DFT results

1. Cs2PbClI2Br3 (Fmm2): BLYP (remark: doubtful: it includes the strain energy of another functional's geometry) enthalpy of mixing ΔH_mix from the I4mm end members Cs2PbClBr5 and Cs2PbClI5 0.139 meV per atom